DFT results

1. GeS2 glass, reaction S-S + HCl → S-Cl + H-S of one molecule with one S-S bond, at one 2.06 Å bond picked as typical, with the attacked S bonded to 1 S and 1 Ge, and the leaving S to 1 S and 1 Ge at an angle of 94° to the bond, at the transition state: r²SCAN+rVV10 (remark: a learned potential made the glass) atoms-in-molecules (AIM) charge on the S undergoing attack -0.06 e, net Bader charge on the departing S -0.01 e, partial charge (Bader) on the molecule's Cl -0.55 e, QTAIM charge of the transferred H atom 0.06 e
2. initial complex formed between RhCl(CO) and Cl2 in the gas phase before the oxidative-addition step that yields RhCl3(CO), triplet multiplicity: PBE0-D3(BJ)//ωB97X-D3(BJ) (remark: not checked against measurements) ΔH_298 with respect to the isolated reactants -32.6 kJ/mol
3. Pca2₁ HfO2 with 6.25% In on cation sites, compensated by vacancies on 1.56% of O sites, lattice-matched to the polar phase's (001) plane under 0% biaxial strain, own minimum-energy orientation, cation disorder from a single Hf30In2O63 SQS: r2SCAN (remark: not checked against measurements) ΔE vs. polar Pca21 film 0.0 meV per formula unit
4. zirconium(III) nitride (ZrN) (Fm-3m, no. 225), brittle cleavage parallel to the (110) crystallographic plane, cleaved between atomic layers 1.62 Å apart, each surface terminated by both Zr and N: r2SCAN (remark: r2SCAN probably overstates the clean faces' magnetism) normal traction Tn at rigid opening δ = 0.15 Å 21.4 GPa, normal traction Tn at rigid opening δ = 0.3 Å 33.6 GPa, normal traction Tn at rigid opening δ = 0.45 Å 39.3 GPa, normal traction Tn at rigid opening δ = 0.6 Å 40.6 GPa, normal traction Tn at rigid opening δ = 0.8 Å 38.2 GPa, normal traction Tn at rigid opening δ = 1.05 Å 31.9 GPa
5. rutile germanium(IV) oxide (P42/mnm, no. 136), Cr at the Ge position (Cr_Ge), charge -1, spin 3/2, about D2h symmetry, nucleus: Cr with 6 O at 1.94 to 1.97 Å, part of the defect and with the most spin: DD-PBE0 on HSE06 geometries (remark: transition-metal guests' couplings missed their lab check; the orbital term is left out, and may be large) Fermi contact hyperfine coupling of ⁵³Cr 30.4 MHz, b(⁵³Cr) (hyperfine convention A∥ = a_iso + 2b) 0.98 MHz
6. pristine Cu2O(111), surface O atom (bonded to H and 3 Cu; 0.2 Å below the adsorbate-free surface's top heavy atom) beside intact adsorbed HCOOH, adsorbed at a surface density of 0.81 × 10¹⁴ per cm²: r²SCAN+rVV10 (remark: another termination may be more stable; the surface is metastable, as it has a lower form; partly dissociated, with a bond stretched by over 18%; includes a rearrangement of the slab) bond distance R(O–H) 1.26 angstrom, d_min(O–Cu) 1.83 angstrom, maximum O–Cu bond length 1.86 angstrom
7. elementary step Si3H8* → SiH3SiHSiH3* + H* on tetragonal WSi2(112) (Si termination) with CH3 pre-adsorbed at 4.8 per nm², cell cross-section 1.24 nm^2: r²SCAN+rVV10//rev-vdW-DF2 (remark: the same calculation in rev-vdW-DF2 missed its lab check on clean surfaces' barriers; the layer rearranges into a higher form than its reference, and a lower one may exist; the barrier may be too high, as the path starts above the reactants' lowest state; the surface itself rearranges) Ea,rev (from separately adsorbed products) 1.30 eV
8. the reaction Si3H8* → SiH3SiHSiH3* + H* on Mo/Si-terminated tetragonal MoSi2(110): harmonic transition-state theory on r²SCAN+rVV10//rev-vdW-DF2 (remark: the same calculation in rev-vdW-DF2 missed its lab check on barriers; an adsorbate has partly split; it probably has a faster way to split) log10 kf(200 °C) in s⁻¹ 10.7, log10 kf(300 °C) in s⁻¹ 11.1, log10 kf(400 °C) in s⁻¹ 11.3, log10 of the reverse rate constant in s⁻¹ at 300 °C, per site at unit coverages 9.3
9. TiN/o-ZrO2/TiN stack in short circuit ((001)-oriented Pca2_1 film, Ti-terminated (111) electrodes), 8 cation planes thick, rock-salt TiN strained to fit the film, abrupt single-domain model, polarization counted from cubic fluorite, with 1/2 F added for each outermost cation at its top interface, polarized toward the top interface: r²SCAN+rVV10 (remark: not checked against measurements) Pz(film center)/Pz(bulk) 97 %
10. second transition state in the aqueous cleavage of the Si-As bond of SiF3-AsH2 (a cluster model of arsenic-doped silicon) by HF2⁻, 3 further explicit waters, etchant at 1 mol/L, associative path; at this point: Si-F forms and H transfer: B3LYP-D4/C-PCM interatomic distance r(Si-As) for the bond to the departing group 2.429 angstrom, unsigned wavenumber of the imaginary mode 115 cm-1, internuclear distance of the nascent Si–F bond 2.393 angstrom, angle between the incoming and leaving groups at the reaction center 83 °
11. β-Si3N4(0001) covered with NH2 (6.0 nm⁻²) and NH (6.0 nm⁻²), band of the wag of NH2 bonded to Hf and Si (mixed with the twist of NH2 bonded to Hf and Si; the highest in wavenumber of 4 such; one mode per cell) at the reacting site after the step N-H* + HfI4 → N-HfI3* + HI, supercell cross-section 1.5 nm²: r²SCAN+rVV10 (remark: not checked against measurements; the product may have lower forms) IR intensity per cell with the field normal to the surface 48 km/mol
12. SiHCl3(ads) → SiCl3(ads) + H(ads) on NbSi2(10-12) (Si termination, Br precoverage 6.5 nm⁻²), cell cross-section 1.53 nm^2: rev-vdW-DF2 (remark: this method missed its lab check on clean surfaces' barriers; the barrier may be too high, as the path starts above the reactants' lowest state; the surface itself rearranges; the layer rearranges into a higher form than its reference, and a lower one may exist) transition-state energy referenced to the vapour-phase reactant 0.98 eV
13. α-cristobalite SiO2(101) with a single-silanol density of 4.9 nm⁻², band of the Si-O stretch of OH bonded to Si (mixed with the motion of the slab's own bonds; 2 modes per cell) at the reacting site after the step O-H* + Si(nPr)Cl3 → O-Si(nPr)Cl2* + HCl, supercell cross-section 1.6 nm²: rev-vdW-DF2 (remark: the product may have lower forms) d_avg of the bonds involved in the stretching mode 1.631 angstrom
14. second intermediate in the aqueous cleavage of the Ge-N bond of GeF3-NH2 (a cluster model of the oxidised surface of a nitride of Ge) by water, 3 further explicit waters, in pure water, associative path; at this point: adduct: B3LYP-D4/C-PCM interatomic distance r(Ge-N) for the bond to the departing group 1.861 angstrom, germanium–oxygen distance in the new bond 1.800 angstrom, ∠(new bond, bond to LG) 122 °
15. the product complex of the gas-phase protolysis Co(CH2CHCH2)(CO)3 + H2O2 → Co(OOH)(CO)3 + CH3CHCH2, singlet: PW6B95-D3(BJ)//ωB97X-D3(BJ) (remark: not checked against measurements) ΔH_298 with respect to the isolated reactants -4.4 kJ/mol
16. CO2 adsorbed on the Ru(10-15) surface precovered with 8.9 × 10^14 CO/cm², cell cross-section 1.35 nm^2: rev-vdW-DF2 (remark: the layer rearranges into a higher form than its reference, and a lower one may exist; the search may have missed a lower arrangement of the layer) net Bader charge of the adsorbate -0.89 e, adsorption-induced work function change -0.02 eV, ω_max of the adsorbate (harmonic) 1349 cm-1